First-principles data

Si-I, Au–Si defect pair (Au_Si–Siᵢ), charge -1, atom: Au with 5 Si at 2.29 to 2.58 Å, part of the defect by r²SCAN ΔSCF (remark: such values missed their lab check, which had only other elements; the reference defect: the ground state's spin is unsure; one k-point can split like atoms by about 0.3 eV; the frozen core may make Au's shifts too large; less sure, as charge may have moved towards the hole) => ΔEB(Au 4f) relative to Au_Si (q = -1) -0.15 eV, final-state contribution to the Au 4f core-level shift relative to Au on the Si site in charge state -1 0.15 eV
β-Si₃N₄ in P6₃/m, #176, Au at an interstitial site (Auᵢ), charge +1, atom: Au with 9 N at 2.37 to 2.86 Å and 3 Si at 2.74 Å, part of the defect by PBEsol ΔSCF on r²SCAN geometries (remark: such values missed their lab check, which had only other elements; the frozen core may make Au's shifts too large) => ΔEB(Au 4f) relative to Au_Si (q = -3) 2.69 eV
monoclinic HfO₂, substitutional Au impurity at the Hf site (AuHf), charge -1, atom: Au with 4 O at 1.96 to 2.03 Å, part of the defect by HSE06 ΔSCF on r²SCAN geometries (remark: such values missed their lab check, which had only other elements; the frozen core may make Au's shifts too large) => ΔEB(Au 4f) relative to Au_Hf (q = -3) 3.15 eV
bixbyite In₂O₃ in Ia-3, #206, substitutional Au impurity at the In site (AuIn), charge +2, on the In site with 6 O at 2.18 Å, atom: Au with 6 O at 2.03 Å, part of the defect by PBEsol ΔSCF on r²SCAN geometries (remark: such values missed their lab check, which had only other elements; the frozen core may make Au's shifts too large; less sure, as charge may have moved towards the hole) => ΔEB(Au 4f) relative to Au_In (q = 0) 2.70 eV